Calculated properties

With DFT (r2SCAN), we obtain for the (110) surface of Tc2WTi in Fm-3m an adsorption energy of H2O by r2SCAN of -0.88 eV, an adsorption energy of NH3 by r2SCAN of -1.14 eV and an adsorption energy of H2O less that of NH3 by r2SCAN of 0.258 eV.
Calculations on the (101) surface of CoHoC in P42/mmc (slab: large) with DFT (r2SCAN) yield an adsorption energy of H2O by r2SCAN of -1.07 eV, an adsorption energy of NH3 by r2SCAN of -0.81 eV and an adsorption energy of H2O less that of NH3 by r2SCAN of -0.267 eV.
With DFT (r2SCAN), we obtain for alpha-tungsten monoboride an adsorption energy of H2O by r2SCAN of -0.75 eV.
With DFT (r2SCAN), we obtain for the (11-20) surface of Cu3V2Sb4 in P63/mmc an adsorption energy of H2O by r2SCAN of -0.85 eV, an adsorption energy of NH3 by r2SCAN of -1.25 eV and an adsorption energy of H2O less that of NH3 by r2SCAN of 0.393 eV.
With DFT (r2SCAN), we obtain for the (10-11) surface of Ni3O8 in R-3 an adsorption energy of H2O by r2SCAN of -0.77 eV, an adsorption energy of NH3 by r2SCAN of -1.16 eV and an adsorption energy of H2O less that of NH3 by r2SCAN of 0.396 eV.
Calculations on the (210) surface of RhNbGe in Pnma with DFT (r2SCAN) yield an adsorption energy of H2O by r2SCAN of -1.00 eV, an adsorption energy of NH3 by r2SCAN of -1.33 eV and an adsorption energy of H2O less that of NH3 by r2SCAN of 0.334 eV.
Calculations on the (110) surface of PdNiGe2 in Pmc21 with DFT (r2SCAN) yield an adsorption energy of H2O by r2SCAN of -0.33 eV, an adsorption energy of NH3 by r2SCAN of -0.68 eV and an adsorption energy of H2O less that of NH3 by r2SCAN of 0.354 eV.
Calculations on the (115) surface of Sn4Ni15Hf in P4/mmm with DFT (r2SCAN) yield an adsorption energy of H2O by r2SCAN of -1.01 eV, an adsorption energy of NH3 by r2SCAN of -1.25 eV and an adsorption energy of H2O less that of NH3 by r2SCAN of 0.233 eV.